Simulation summary

According to HSE06, as a correction to r²SCAN+rVV10, the stannite CuZn₂InSe₄ (110) surface has an ionisation energy by HSE06 of 5.80 eV and an electron affinity by HSE06 at the most stable face of 4.32 eV.

According to HSE06, as a correction to r²SCAN+rVV10, the Na₂VO₃ (101̄) surface [C2/m] has an ionisation energy by HSE06 of 4.67 eV and an electron affinity by HSE06 at the most stable face of 1.71 eV.

According to HSE06, as a correction to r²SCAN+rVV10, a (010) slab of Sr₂Ge (distrontium germanide) [Pnma] (atoms: as cut) has an ionisation energy by HSE06 of 3.46 eV and an electron affinity by HSE06 of 2.72 eV.

According to HSE06, as a correction to r²SCAN, a (0001) slab of Sr₃(AsO₄)₂ (tristrontium diarsenate) [R3̄m] (atoms: as cut) has an ionisation energy by HSE06 of 4.61 eV and an electron affinity by HSE06 of -1.56 eV.

According to HSE06, as a correction to r²SCAN+rVV10, the Hg₃BeS₄ (001) surface [I4̄2m] (remark: about 0.3 eV more on a face of like energy) has an ionisation energy by HSE06 of 5.92 eV and an electron affinity by HSE06 at the most stable face of 4.43 eV.

According to HSE06, as a correction to r²SCAN+rVV10, the (11-20) surface of Tl2PbBe2F8 [R-3m] (against: GaAs) (remark: the crystal distorts in a learned potential) has an ionisation energy by HSE06 of 8.06 eV and an electron affinity by HSE06 of 2.39 eV.

At the HSE06, as a correction to r²SCAN+rVV10 level, the (312) surface of CdAl4As4Se [I-4] shows an ionisation energy by HSE06 of 5.83 eV and an electron affinity by HSE06 at the most stable face of 3.50 eV.

At the HSE06, as a correction to r²SCAN+rVV10 level, a (112̄0) slab of Mg₃TeO₆ (magnesium orthotellurate) [R3̄] (remark: about 0.6 eV more on a face of like energy) shows an ionisation energy by HSE06 of 6.89 eV and an electron affinity by HSE06 at the most stable face of 1.66 eV.

According to HSE06, as a correction to r²SCAN+rVV10, the chalcopyrite copper aluminum selenide (110) surface [I4̄2d] has an ionisation energy by HSE06 of 5.97 eV and an electron affinity by HSE06 at the most stable face of 3.63 eV.

According to HSE06, as a correction to r²SCAN+rVV10, a (001) slab of K₃VO₄ (tripotassium orthovanadate) [I4̄2m] (remark: the crystal distorts in a learned potential) has an ionisation energy by HSE06 of 5.45 eV and an electron affinity by HSE06 of -0.01 eV.

According to HSE06, as a correction to r²SCAN+rVV10, the Cd₂ZnO₃ (100) surface [Imm2] has an ionisation energy by HSE06 of 6.48 eV and an electron affinity by HSE06 at the most stable face of 5.19 eV.

At the HSE06, as a correction to r²SCAN+rVV10 level, the (100) surface of Hg2ZnS3 [Cmc21] shows an ionisation energy by HSE06 of 6.27 eV and an electron affinity by HSE06 at the most stable face of 4.98 eV.

At the HSE06, as a correction to r²SCAN+rVV10 level, the SrSnO₂ (001) surface [Pmmn] shows an ionisation energy by HSE06 of 5.73 eV and an electron affinity by HSE06 of 3.96 eV.

At the HSE06, as a correction to r²SCAN level, the Al₂Te₄O₁₁ (102̄) surface [P2₁/c] (atoms: as cut, against: InP) shows an ionisation energy by HSE06 of 7.25 eV and an electron affinity by HSE06 of 3.19 eV.

According to HSE06, as a correction to r²SCAN+rVV10, the (110) surface of AlSb [F-43m] has an ionisation energy by HSE06 of 5.21 eV and an electron affinity by HSE06 at the most stable face of 3.45 eV. In experiments on the (110) surface of AlSb (F-43m), the ionisation energy is 5.22 eV (single crystal, (110) face, 2e+17 carriers per cm³, 300 K, p-type, photoemission threshold) and the electron affinity is 3.65 eV (single crystal, (110) face, photoelectric threshold minus gap).

According to HSE06, as a correction to r²SCAN+U+rVV10, the perovskite InCrO₃ (121) surface has an ionisation energy by HSE06 of 7.09 eV and an electron affinity by HSE06 of 3.99 eV.

At the HSE06, as a correction to r²SCAN+rVV10 level, the (20-1) surface of LiZn2V3O8 [C2/m] shows an ionisation energy by HSE06 of 4.60 eV and an electron affinity by HSE06 at the most stable face of 2.67 eV.

At the HSE06, as a correction to r²SCAN+rVV10 level, the γ-indium sesquiselenide (101̄0) surface [P6₁] (remark: a learned potential puts a cut that couldn't be used 0.12 J/m² lower) shows an ionisation energy by HSE06 of 6.32 eV and an electron affinity by HSE06 of 4.37 eV. Measurements on In2Se3 (α) find an electron affinity of 3.6 eV (nanostructure, 57 nm thick nanosheet).

At the HSE06, as a correction to r²SCAN+rVV10 level, the ordered CdTe₀.₇₅Se₀.₂₅ (010) surface [Pmm2] shows an ionisation energy by HSE06 of 5.69 eV and an electron affinity by HSE06 of 4.21 eV.

At the HSE06, as a correction to r²SCAN+U+rVV10 level, the clinopyroxene SrMnGe₂O₆ (110) surface shows an ionisation energy by HSE06 of 6.19 eV and an electron affinity by HSE06 at the most stable face of 3.27 eV.

According to HSE06, as a correction to r²SCAN+rVV10, the orthorhombic Bi₂MoO₆ (110) surface has an ionisation energy by HSE06 of 6.96 eV and an electron affinity by HSE06 at the most stable face of 3.85 eV.

At the HSE06, as a correction to r²SCAN+rVV10 level, the (20-1) surface of K2Ni(NO3)4 [Cc] (remark: from the mean of two faces 0.8 eV apart) shows an ionisation energy by HSE06 of 8.31 eV and an electron affinity by HSE06 at the most stable face of 3.41 eV.

At the HSE06, as a correction to r²SCAN+rVV10 level, the γ-magnesium orthogermanate (100) surface (atoms: as cut) shows an ionisation energy by HSE06 of 8.30 eV and an electron affinity by HSE06 of 3.02 eV.

At the HSE06, as a correction to r²SCAN+rVV10 level, the Rb₂MoF₈ (011) surface [Pnma] (remark: about 0.4 eV more on a face of like energy; the crystal distorts in a learned potential) shows an ionisation energy by HSE06 of 8.88 eV and an electron affinity by HSE06 at the most stable face of 4.55 eV.